| Compound | Symmetry | System | Functional | Calculated band gap [eV] |
|---|---|---|---|---|
| Y5CuIn4 | P4/mmm | (110) surface, 7.4 Å film | vdW-DF2 | 0.0 |
| orthorhombic Sr2MgSb2 | Cmc21 | (010) face, 8.8 Å thick film | HSE | 1.4 |